DFT results

## HfMg4GeO8 (space group C2/m)
SevenNet-l3i5 (machine-learned potential) results
bulk modulus K: 136 GPa